a-Al–La–Ti–O (29.9 at.% Al, 6.3 at.% La, 3.1 at.% Ti and 60.6 at.% O) by r²SCAN+rVV10 (remark: a learned potential made the glass; this method failed its lab check; its conductivities tend to be low) → thermal conductivity (Allen-Feldman, 100 K) 0.458 W/(m K), thermal conductivity (Allen-Feldman, 150 K) 0.708 W/(m K), thermal conductivity (Allen-Feldman, 200 K) 0.898 W/(m K), thermal conductivity (Allen-Feldman, 250 K) 1.04 W/(m K), thermal conductivity (Allen-Feldman, 400 K) 1.27 W/(m K), thermal conductivity (Allen-Feldman, 500 K) 1.35 W/(m K)
a-Al–Mg–La–O (31.2 at.% Al, 7.9 at.% Mg, 2.5 at.% La and 58.4 at.% O) by r²SCAN+rVV10 (remark: a learned potential made the glass; this method failed its lab check; its conductivities tend to be low) → thermal conductivity (Allen-Feldman, 100 K) 0.528 W/(m K), thermal conductivity (Allen-Feldman, 150 K) 0.833 W/(m K), thermal conductivity (Allen-Feldman, 200 K) 1.06 W/(m K), thermal conductivity (Allen-Feldman, 250 K) 1.23 W/(m K), thermal conductivity (Allen-Feldman, 400 K) 1.51 W/(m K), thermal conductivity (Allen-Feldman, 500 K) 1.60 W/(m K)
a-Sn–In–Ga–O (14.1 at.% Sn, 13.4 at.% In, 9.7 at.% Ga and 62.8 at.% O) by r²SCAN+rVV10 (remark: a learned potential made the glass; this method failed its lab check; its conductivities tend to be low) → thermal conductivity (Allen-Feldman, 100 K) 0.429 W/(m K), thermal conductivity (Allen-Feldman, 150 K) 0.571 W/(m K), thermal conductivity (Allen-Feldman, 200 K) 0.671 W/(m K), thermal conductivity (Allen-Feldman, 250 K) 0.741 W/(m K), thermal conductivity (Allen-Feldman, 400 K) 0.851 W/(m K), thermal conductivity (Allen-Feldman, 500 K) 0.884 W/(m K)
a-Si–Al–Li–Ba–O (18.6 at.% Si, 11.5 at.% Al, 6.7 at.% Li, 2.8 at.% Ba and 60.5 at.% O) by r²SCAN+rVV10 (remark: a learned potential made the glass; this method failed its lab check; its conductivities tend to be low) → thermal conductivity (Allen-Feldman, 600 K) 1.12 W/(m K)
a-Zn–Ga–Si–In–O (27.6 at.% Zn, 7.6 at.% Ga, 5.3 at.% Si, 4 at.% In and 55.6 at.% O) by r²SCAN+rVV10 (remark: a learned potential made the glass; this method failed its lab check; its conductivities tend to be low) → thermal conductivity (Allen-Feldman, 600 K) 0.804 W/(m K)
a-C:H (78 at.% C and 22 at.% H, density 2.063 g/cm³) by r²SCAN+rVV10 (remark: a learned potential made the glass; this method failed its lab check; its conductivities tend to be low) → thermal conductivity (Allen-Feldman, 100 K) 0.401 W/(m K), thermal conductivity (Allen-Feldman, 150 K) 0.682 W/(m K), thermal conductivity (Allen-Feldman, 200 K) 0.947 W/(m K), thermal conductivity (Allen-Feldman, 250 K) 1.18 W/(m K), thermal conductivity (Allen-Feldman, 400 K) 1.68 W/(m K), thermal conductivity (Allen-Feldman, 500 K) 1.88 W/(m K)
a-Ba–Al–Hf–O (14.6 at.% Ba, 14.2 at.% Al, 11.8 at.% Hf and 59.4 at.% O) by r²SCAN+rVV10 (remark: a learned potential made the glass; this method failed its lab check; its conductivities tend to be low) → thermal conductivity (Allen-Feldman, 600 K) 0.625 W/(m K)
a-Zr–Zn–Hf–Ta–O (16.7 at.% Zr, 10.9 at.% Zn, 5.1 at.% Hf, 3.6 at.% Ta and 63.6 at.% O) by r²SCAN+rVV10 (remark: a learned potential made the glass; this method failed its lab check; its conductivities tend to be low) → thermal conductivity (Allen-Feldman, 600 K) 1.06 W/(m K)
a-PSe (atomic ratio P:Se = 9:91) by r²SCAN+rVV10 (remark: a learned potential made the glass; this method failed its lab check; its conductivities tend to be low) → thermal conductivity (Allen-Feldman, 100 K) 0.126 W/(m K), thermal conductivity (Allen-Feldman, 150 K) 0.131 W/(m K), thermal conductivity (Allen-Feldman, 200 K) 0.134 W/(m K), thermal conductivity (Allen-Feldman, 250 K) 0.135 W/(m K), thermal conductivity (Allen-Feldman, 400 K) 0.136 W/(m K), thermal conductivity (Allen-Feldman, 500 K) 0.136 W/(m K)
a-AsSe (atomic ratio As:Se = 38:62) by r²SCAN+rVV10 (remark: a learned potential made the glass; this method failed its lab check; its conductivities tend to be low) → thermal conductivity (Allen-Feldman, 100 K) 0.138 W/(m K), thermal conductivity (Allen-Feldman, 150 K) 0.147 W/(m K), thermal conductivity (Allen-Feldman, 200 K) 0.151 W/(m K), thermal conductivity (Allen-Feldman, 250 K) 0.153 W/(m K), thermal conductivity (Allen-Feldman, 400 K) 0.156 W/(m K), thermal conductivity (Allen-Feldman, 500 K) 0.156 W/(m K)
a-Te–O–W (25 at.% Te, 68.8 at.% O and 6.2 at.% W) by r²SCAN+rVV10 (remark: a learned potential made the glass; this method failed its lab check; its conductivities tend to be low) → thermal conductivity (Allen-Feldman, 100 K) 0.290 W/(m K), thermal conductivity (Allen-Feldman, 150 K) 0.370 W/(m K), thermal conductivity (Allen-Feldman, 200 K) 0.427 W/(m K), thermal conductivity (Allen-Feldman, 250 K) 0.470 W/(m K), thermal conductivity (Allen-Feldman, 400 K) 0.543 W/(m K), thermal conductivity (Allen-Feldman, 500 K) 0.568 W/(m K)
a-In–Ga–O (24.4 at.% In, 15.6 at.% Ga and 60 at.% O) by r²SCAN+rVV10 (remark: a learned potential made the glass; this method failed its lab check; its conductivities tend to be low) → thermal conductivity (Allen-Feldman, 100 K) 0.453 W/(m K), thermal conductivity (Allen-Feldman, 150 K) 0.594 W/(m K), thermal conductivity (Allen-Feldman, 200 K) 0.691 W/(m K), thermal conductivity (Allen-Feldman, 250 K) 0.757 W/(m K), thermal conductivity (Allen-Feldman, 400 K) 0.858 W/(m K), thermal conductivity (Allen-Feldman, 500 K) 0.888 W/(m K)
a-SnGeSbSe (atomic ratio Sn:Ge:Sb:Se = 5:22:14:59) by r²SCAN+rVV10 (remark: a learned potential made the glass; this method failed its lab check; its conductivities tend to be low) → thermal conductivity (Allen-Feldman, 100 K) 0.142 W/(m K), thermal conductivity (Allen-Feldman, 150 K) 0.151 W/(m K), thermal conductivity (Allen-Feldman, 200 K) 0.154 W/(m K), thermal conductivity (Allen-Feldman, 250 K) 0.156 W/(m K), thermal conductivity (Allen-Feldman, 400 K) 0.158 W/(m K), thermal conductivity (Allen-Feldman, 500 K) 0.159 W/(m K)
a-AsTeSe (atomic ratio As:Te:Se = 25:15:60) by r²SCAN+rVV10 (remark: a learned potential made the glass; this method failed its lab check; its conductivities tend to be low) → thermal conductivity (Allen-Feldman, 100 K) 0.133 W/(m K), thermal conductivity (Allen-Feldman, 150 K) 0.139 W/(m K), thermal conductivity (Allen-Feldman, 200 K) 0.142 W/(m K), thermal conductivity (Allen-Feldman, 250 K) 0.143 W/(m K), thermal conductivity (Allen-Feldman, 400 K) 0.145 W/(m K), thermal conductivity (Allen-Feldman, 500 K) 0.145 W/(m K)
a-Si–K–Na–O (25.3 at.% Si, 12.4 at.% K, 3.7 at.% Na and 58.6 at.% O) by r²SCAN+rVV10 (remark: a learned potential made the glass; this method failed its lab check; its conductivities tend to be low) → thermal conductivity (Allen-Feldman, 100 K) 0.345 W/(m K), thermal conductivity (Allen-Feldman, 150 K) 0.441 W/(m K), thermal conductivity (Allen-Feldman, 200 K) 0.506 W/(m K), thermal conductivity (Allen-Feldman, 250 K) 0.553 W/(m K), thermal conductivity (Allen-Feldman, 400 K) 0.638 W/(m K), thermal conductivity (Allen-Feldman, 500 K) 0.670 W/(m K)
a-SiC4 (density 3.013 g/cm³) by r²SCAN+rVV10 (remark: a learned potential made the glass; this method failed its lab check; its conductivities tend to be low) → thermal conductivity (Allen-Feldman, 100 K) 0.433 W/(m K), thermal conductivity (Allen-Feldman, 150 K) 0.751 W/(m K), thermal conductivity (Allen-Feldman, 200 K) 1.02 W/(m K), thermal conductivity (Allen-Feldman, 250 K) 1.25 W/(m K), thermal conductivity (Allen-Feldman, 400 K) 1.66 W/(m K), thermal conductivity (Allen-Feldman, 500 K) 1.81 W/(m K)